DFT results

compound & symmetry & functional & remark & net moment [μB per atom] \\
\hline
Cu72Si23Bi & P-6m2 & r2SCAN & - & 0.0 \\
Sc2CoIn & P4/mmm & r2SCAN & the magnetic order is undecided & 0.3 \\
Cu$_2$ZrSn & P6$_3$/mmc, hexagonal & PBEsol & - & 0.0 \\
Li$_5$Ga$_4$ & P$\bar{3}$m1, trigonal & r²SCAN+rVV10 & - & 0.0 \\
Zn$_3$BeSe$_4$ & I$\bar{4}$2m, tetragonal & r²SCAN+rVV10 & - & 0.0 \\
Pb$_4$CrSn$_{11}$Te$_{16}$ & I4/mmm, tetragonal & r²SCAN+rVV10 & - & 0.1 \\
CaCr$_2$O$_4$ spinel & - & r²SCAN+U & - & 0.9 \\
GaCrO$_3$ & P2$_1$/m, monoclinic & r²SCAN+U+rVV10 & - & 0.0 \\
WNi8 & I4/mmm & r2SCAN & - & 0.2 \\
InAl$_3$P$_4$ & P$\bar{4}$3m, cubic & r²SCANh & - & 0.0 \\
pyrochlore Bi$_2$Ir$_2$O$_7$ & - & r²SCAN+rVV10 & - & 0.0 \\
NbTc$_2$Ge & Fm$\bar{3}$m, cubic & r2SCAN & - & 0.0 \\